DFT results

* InSbSe (space group Pm), sheet, 1 layer: HSE06+D3 (remark: doubtful) valence band maximum below the vacuum level 5.6 eV